AlInO3 (space group R3c, No. 161) by GGA-PBE => lowest zone-center optical phonon frequency (negative if imaginary) 140.6 1/cm, one-third of the trace of the high-frequency dielectric tensor 4.227, n_avg (long-wavelength limit, mean over directions) 2.056, birefringence Δn (ne − no) -0.066
InAl2N2As (space group P3m1), (11-20) surface, 7.0 Å film by r2SCAN+D3(BJ) => conduction band minimum below the vacuum level 4.44 eV